r2SCAN+rVV10 gives HfF4 adsorbate on non-crystalline HfO2 with an areal density of 6.7 OH groups per nm² (molecular adsorption, coverage 0.84 nm⁻²) (remark: not checked against measurements; one small patch, and a learned potential made the glass) an E_slab+ads − E_slab − E_ads,free of -3.47 eV.
HSE06-D3//r2SCAN+rVV10 predicts that GaEt3 adsorbed on amorphous Si3N4 with 4.3 NH2 and 4.3 NH per nm² (molecular adsorption, coverage 0.86 nm⁻²) (remark: not checked against measurements; one small patch, and a learned potential made the glass; the surface is metastable, as it has a lower form) has an E_slab+ads − E_slab − E_ads,free of -1.50 eV.